InAl2P2Sb in #156 (on the lattice of InAl2P2As) was studied in DFT-PBEsol, where its lowest optical phonon at the zone centre (negative if imaginary) equals 32.83 cm⁻¹. Within DFT-PBE, Be7Dy3Mn2 in #166 is found to have a formation energy of 0.04 eV/atom. Fe4Co in Fmmm (+2% biaxial strain in the (001) plane, other dimensions held) was studied in SevenNet-0 (machine-learned potential) (remark: doubtful: it relaxed to a cell whose proportions differ from the given one's by over 8%), where its energy relative to the unstrained cell equals 5.339 meV/atom and its mean in-plane stress, positive in tension equals 2.608 GPa. TiSn3S4Te4 in C2/m was studied in DFT-r2SCAN, where its lattice constant a equals 12.83 Å, its lattice constant b equals 8.563 Å, its lattice constant c equals 7.312 Å, its density equals 5.169 g/cm³, its mean distance to the nearest neighbour equals 2.646 Å and its β of the conventional cell equals 123.5 °.